Within r²SCAN, Sn₅Cu₂Ca₅ [No. 71] is found to have a shear modulus of elasticity of 29.4 GPa, a Young's modulus of elasticity of 73.6 GPa, a ν of 0.25, a ρ of 4.99 g cm⁻³, a bulk modulus −V(∂P/∂V) of 48.9 GPa and a universal anisotropy index A^U of 0.54.
Zn₁₇Tm₂ [No. 166] was studied in r²SCAN, where its shear modulus of elasticity equals 62.9 GPa, its Young's modulus of elasticity equals 155 GPa, its ν equals 0.23, its ρ equals 8.32 g cm⁻³, its bulk modulus −V(∂P/∂V) equals 97.7 GPa and its universal anisotropy index A^U equals 0.03.
MoTi [No. 74] was studied in r²SCAN, where its shear modulus of elasticity equals 50.3 GPa, its Young's modulus of elasticity equals 138 GPa, its ν equals 0.37, its ρ equals 7.48 g cm⁻³, its bulk modulus −V(∂P/∂V) equals 172 GPa and its universal anisotropy index A^U equals 3.0.
Pt7InP2 [I4/mmm] was studied in r²SCAN, where its shear modulus of elasticity equals 54.9 GPa, its Young's modulus of elasticity equals 152 GPa, its ν equals 0.38, its ρ equals 16.3 g cm⁻³, its bulk modulus −V(∂P/∂V) equals 220 GPa and its universal anisotropy index A^U equals 0.75.
Within r²SCAN, TiW2Si6 [C222] is found to have a shear modulus of elasticity of 162 GPa, a Young's modulus of elasticity of 385 GPa, a ν of 0.19, a ρ of 7.98 g cm⁻³, a bulk modulus −V(∂P/∂V) of 204 GPa and a universal anisotropy index A^U of 0.04.
Within r²SCAN, AlLa₃Ge₃ [No. 44] is found to have a shear modulus of elasticity of 42.1 GPa, a Young's modulus of elasticity of 105 GPa, a ν of 0.25, a ρ of 6.10 g cm⁻³, a bulk modulus −V(∂P/∂V) of 68.2 GPa and a universal anisotropy index A^U of 0.61.
Within r²SCAN, CuPt-ordered GaAs₀.₅P₀.₅ is found to have a shear modulus of elasticity of 52.5 GPa, a Young's modulus of elasticity of 129 GPa, a ν of 0.23, a ρ of 4.74 g cm⁻³, a bulk modulus −V(∂P/∂V) of 79.6 GPa and a universal anisotropy index A^U of 0.42.
MoHf₅N₆ [No. 12] was studied in r²SCAN, where its shear modulus of elasticity equals 148 GPa, its Young's modulus of elasticity equals 379 GPa, its ν equals 0.28, its ρ equals 13 g cm⁻³, its bulk modulus −V(∂P/∂V) equals 284 GPa and its universal anisotropy index A^U equals 0.87.
Within r²SCAN, TaRh2Pt [P4/mmm] is found to have a shear modulus of elasticity of 151 GPa, a Young's modulus of elasticity of 385 GPa, a ν of 0.28, a ρ of 16.3 g cm⁻³, a bulk modulus −V(∂P/∂V) of 289 GPa and a universal anisotropy index A^U of 0.26.
In₃Mg [No. 221] was studied in r²SCAN, where its shear modulus of elasticity equals 11.4 GPa, its Young's modulus of elasticity equals 31.6 GPa, its ν equals 0.38, its ρ equals 6.30 g cm⁻³, its bulk modulus −V(∂P/∂V) equals 45.6 GPa and its universal anisotropy index A^U equals 0.11.
Within r²SCAN, Zn₂PtSr [No. 62] is found to have a shear modulus of elasticity of 26.8 GPa, a Young's modulus of elasticity of 72.3 GPa, a ν of 0.35, a ρ of 8.41 g cm⁻³, a bulk modulus −V(∂P/∂V) of 78.5 GPa and a universal anisotropy index A^U of 0.42.
NiCsBr₃ [No. 194] was studied in r2SCAN+U+rVV10, where its shear modulus of elasticity equals 10.5 GPa, its Young's modulus of elasticity equals 26.7 GPa, its ν equals 0.28, its ρ equals 4.78 g cm⁻³, its bulk modulus −V(∂P/∂V) equals 19.8 GPa and its universal anisotropy index A^U equals 1.3.
Within r²SCAN, AlGa₂Ag₃Se₆ [No. 82] is found to have a shear modulus of elasticity of 17.2 GPa, a Young's modulus of elasticity of 46.9 GPa, a ν of 0.36, a ρ of 5.38 g cm⁻³, a bulk modulus −V(∂P/∂V) of 57.5 GPa and a universal anisotropy index A^U of 0.66.
InP₄N₇ [No. 31] was studied in r²SCAN, where its shear modulus of elasticity equals 96.9 GPa, its Young's modulus of elasticity equals 228 GPa, its ν equals 0.18, its ρ equals 3.93 g cm⁻³, its bulk modulus −V(∂P/∂V) equals 118 GPa and its universal anisotropy index A^U equals 0.07.
SnAg₂LaGe [No. 107] was studied in r²SCAN, where its shear modulus of elasticity equals 38.6 GPa, its Young's modulus of elasticity equals 99.6 GPa, its ν equals 0.29, its ρ equals 7.96 g cm⁻³, its bulk modulus −V(∂P/∂V) equals 79.1 GPa and its universal anisotropy index A^U equals 0.18.
InPt₂Ba₂ [No. 71] was studied in r²SCAN, where its shear modulus of elasticity equals 21.0 GPa, its Young's modulus of elasticity equals 56.2 GPa, its ν equals 0.34, its ρ equals 9.33 g cm⁻³, its bulk modulus −V(∂P/∂V) equals 56.3 GPa and its universal anisotropy index A^U equals 0.24.
Ga₂Tb [No. 191] was studied in r²SCAN, where its shear modulus of elasticity equals 64.1 GPa, its Young's modulus of elasticity equals 153 GPa, its ν equals 0.19, its ρ equals 7.93 g cm⁻³, its bulk modulus −V(∂P/∂V) equals 80.3 GPa and its universal anisotropy index A^U equals 0.16.
Within r2SCAN+rVV10, RaCl₂ [No. 225] is found to have a shear modulus of elasticity of 12.0 GPa, a Young's modulus of elasticity of 32.0 GPa, a ν of 0.33, a ρ of 4.72 g cm⁻³, a bulk modulus −V(∂P/∂V) of 32.1 GPa and a universal anisotropy index A^U of 0.10. Experimentally, RaCl2 (monoclinic) has a density of 4910 kg/m³ (298 K).
Within r²SCAN, GaZnMn₄C₂ [No. 187] is found to have a shear modulus of elasticity of 103 GPa, a Young's modulus of elasticity of 250 GPa, a ν of 0.22, a ρ of 6.89 g cm⁻³, a bulk modulus −V(∂P/∂V) of 149 GPa and a universal anisotropy index A^U of 0.00.
Mg3CdO4 [Pmn21] was studied in r²SCAN, where its shear modulus of elasticity equals 41.4 GPa, its Young's modulus of elasticity equals 112 GPa, its ν equals 0.35, its ρ equals 4.04 g cm⁻³, its bulk modulus −V(∂P/∂V) equals 120 GPa and its universal anisotropy index A^U equals 0.04.
Rh₂Ni₂GeSi [No. 99] was studied in r²SCAN, where its shear modulus of elasticity equals 69.9 GPa, its Young's modulus of elasticity equals 190 GPa, its ν equals 0.36, its ρ equals 9.38 g cm⁻³, its bulk modulus −V(∂P/∂V) equals 221 GPa and its universal anisotropy index A^U equals 1.2.
Within r²SCAN, SnPtSc [No. 190] is found to have a shear modulus of elasticity of 60.7 GPa, a Young's modulus of elasticity of 158 GPa, a ν of 0.30, a ρ of 10.2 g cm⁻³, a bulk modulus −V(∂P/∂V) of 128 GPa and a universal anisotropy index A^U of 0.40.
inverse Heusler CoFe₂Ti was studied in r²SCAN, where its shear modulus of elasticity equals 88.1 GPa, its Young's modulus of elasticity equals 224 GPa, its ν equals 0.27, its ρ equals 7.39 g cm⁻³, its bulk modulus −V(∂P/∂V) equals 162 GPa and its universal anisotropy index A^U equals 0.36.
RhTaP [No. 62] was studied in r²SCAN, where its shear modulus of elasticity equals 81.6 GPa, its Young's modulus of elasticity equals 222 GPa, its ν equals 0.36, its ρ equals 12.4 g cm⁻³, its bulk modulus −V(∂P/∂V) equals 258 GPa and its universal anisotropy index A^U equals 0.75.
Within r²SCAN, GaNiAs [No. 216] is found to have a shear modulus of elasticity of 35.1 GPa, a Young's modulus of elasticity of 96.2 GPa, a ν of 0.37, a ρ of 7.37 g cm⁻³, a bulk modulus −V(∂P/∂V) of 122 GPa and a universal anisotropy index A^U of 0.14.
InCuTm [No. 189] was studied in r²SCAN, where its shear modulus of elasticity equals 47.0 GPa, its Young's modulus of elasticity equals 120 GPa, its ν equals 0.27, its ρ equals 9.57 g cm⁻³, its bulk modulus −V(∂P/∂V) equals 88.0 GPa and its universal anisotropy index A^U equals 2.0.
Within r²SCAN, BaMgAg2In2 [P-3m1] is found to have a shear modulus of elasticity of 21.5 GPa, a Young's modulus of elasticity of 55.9 GPa, a ν of 0.30, a ρ of 6.31 g cm⁻³, a bulk modulus −V(∂P/∂V) of 46.0 GPa and a universal anisotropy index A^U of 0.66.
Within r2SCAN+U, Al2CrF9 [P-3m1] is found to have a shear modulus of elasticity of 73.0 GPa, a Young's modulus of elasticity of 185 GPa, a ν of 0.27, a ρ of 3.11 g cm⁻³, a bulk modulus −V(∂P/∂V) of 132 GPa and a universal anisotropy index A^U of 1.8.
Within r²SCAN, FeMnScSi₂ [No. 119] is found to have a shear modulus of elasticity of 71.5 GPa, a Young's modulus of elasticity of 183 GPa, a ν of 0.28, a ρ of 4.91 g cm⁻³, a bulk modulus −V(∂P/∂V) of 137 GPa and a universal anisotropy index A^U of 1.7.
Within r²SCAN, Ca₂GeS₃ [No. 71] is found to have a shear modulus of elasticity of 40.8 GPa, a Young's modulus of elasticity of 101 GPa, a ν of 0.23, a ρ of 3.10 g cm⁻³, a bulk modulus −V(∂P/∂V) of 63.3 GPa and a universal anisotropy index A^U of 0.62.
Al₁₅Mg₂Ba₂ [No. 166] was studied in r²SCAN, where its shear modulus of elasticity equals 34.0 GPa, its Young's modulus of elasticity equals 86.0 GPa, its ν equals 0.26, its ρ equals 3.17 g cm⁻³, its bulk modulus −V(∂P/∂V) equals 60.7 GPa and its universal anisotropy index A^U equals 0.20.
Sr2PdZn [R3m] was studied in r2SCAN+rVV10, where its shear modulus of elasticity equals 10.4 GPa, its Young's modulus of elasticity equals 27.7 GPa, its ν equals 0.33, its ρ equals 4.40 g cm⁻³, its bulk modulus −V(∂P/∂V) equals 24.9 GPa and its universal anisotropy index A^U equals 1.4.